Computed values

Within DFT-PBEsol, TiFe (Pm-3m) is found to have an a of 2.913 Å, a mass per unit volume of 6.970 g/cm³, an average nearest-neighbor distance of 2.522 Å and an average bond length from Fe to its 8 closest atoms of 2.522 Å. When it is measured, a = 2.975 Å (CsCl type) and the density is 6.5 g/cm³ (298 K, as-cast).
Within DFT-PBEsol, AlBN₂ (R3m, no. 160) (-1% isotropic strain within the (112̄0) plane) is found to have an a of 2.831 Å, a unit-cell edge length c of 13.88 Å, a mass per unit volume of 3.376 g/cm³, an average nearest-neighbor distance of 1.627 Å, a min. Al–1NN distance of 1.797 Å and a distance from Al to its farthest first-shell neighbor of 1.865 Å.
Within DFT-PBEsol, ordered Sc₀.₅In₀.₅N (P4/mmm, no. 123) (under an applied pressure of 6 GPa) is found to have an a of 3.190 Å, a unit-cell edge length c of 4.559 Å, a mass per unit volume of 6.721 g/cm³, an average nearest-neighbor distance of 2.256 Å, a min. N–1NN distance of 2.256 Å and a distance from N to its farthest first-shell neighbor of 2.279 Å.
Within DFT-PBEsol, ordered Mg₀.₅Zn₀.₅Se (P6₃mc, no. 186) is found to have an a of 4.084 Å, a unit-cell edge length c of 13.44 Å, a mass per unit volume of 4.237 g/cm³ and an average nearest-neighbor distance of 2.474 Å.